Calculated properties

- corundum (Al₂O₃), C–F defect pair (C(O)–F(O)), charge 0, spin 1/2, about C1 symmetry, nucleus: Al with 5 O at 1.88 to 2.06 Å and 1 C at 1.90 Å, 1.9 Å from the atom with the most spin: r2SCAN on HSE06 geometries ²⁷Al CQ -14.0 MHz, integrated spin magnetization in the atom's Voronoi volume 0.019 electrons
- 2H-AlN, Ca–Ca defect pair (Ca(Al)–Ca(Al)), charge 0, spin 1, about C1 symmetry, nucleus: Al with 4 N at 1.85 to 1.90 Å, 3.45 Å from the atom with the most spin: r2SCAN on HSE06 geometries ²⁷Al CQ 5.59 MHz, integrated spin magnetization in the atom's Voronoi volume -0.008 electrons